DFT results

A defect pair of Ga at a substitutional site and S at a substitutional site in diamond-cubic Ge (Fd-3m) was studied in r²SCAN, where its E_b (positive if bound) for (Ga_Ge-S_Ge)• from Ga_Ge′ + S_Ge•• equals 1.00 eV. Within r²SCAN, C on O's site next to Zr on Ga's site in β-Ga2O3 (C2/m) is found to have an E_b (positive if bound) for (C_O-Zr_Ga)• from C_O× + Zr_Ga• of -0.39 eV and an E_b (positive if bound) for (C_O-Zr_Ga)′ from C_O′′ + Zr_Ga• of 0.72 eV.